Computed values

Task: estimate the DFT (LDA) result for tetragonal Na$_2$Ca$_2$AsP in P$\bar{4}$m2.
Answer: average volume per atom 25.4 Å³/atom

Task: estimate the rSCAN result for CuAg in Fd-3m (on the lattice of PdAg) (remark: doubtful).
Answer: near-Fermi-level density of states (DOS, window half-width ≈ 0.2 eV) 0.310 states/eV per atom

Q: What does DFT (r2SCAN) give for monoclinic AlIn$_2$Se$_2$S$_2$ in C2/m?
A: The mean interatomic distance between indium and its 6 nearest neighbouring atoms is 2.752 Å and the mean interatomic distance between aluminum and its 6 nearest neighbouring atoms is 2.556 Å.

Q: What does DFT (r2SCAN) give for orthorhombic V$_3$Co$_6$Zn$_2$Ga in Immm?
A: The volumetric mass density is 8.470 g/cm^3, the avg. NN distance r$_{NN}$ is 2.461 Å, the lattice parameter along the a axis is 4.028 Å, the length of lattice vector b is 5.694 Å, the lattice constant c is 12.09 Å and the mean interatomic distance between gallium and its 8 nearest neighbouring atoms is 2.461 Å.

Q: What does DFT (r2SCAN) give for AgHg2BSe2S2 in Pmn21?
A: The average volume per atom is 22.4 Å³/atom.

Q: What does HSE03 give for orthorhombic LaCu$_4$In in Cmmm?
A: The near-Fermi-level density of states (DOS, window half-width ≈ 0.2 eV) is 0.431 states/eV per atom.

Task: estimate the hybrid DFT (HSE06) result for In2B3As3Sb2 in Imm2 (at 16 GPa).
Answer: average volume per atom 17.7 Å³/atom

Task: estimate the DFT (PBEsol) result for cubic cadmium pyrotantalate in Fd$\bar{3}$m.
Answer: softest optical mode frequency at q = 0 (negative if unstable) 36.44 1/cm, average high-frequency dielectric constant 5.820, mean long-wavelength refractive index 2.413 and n$_e$ − n$_o$ 0.000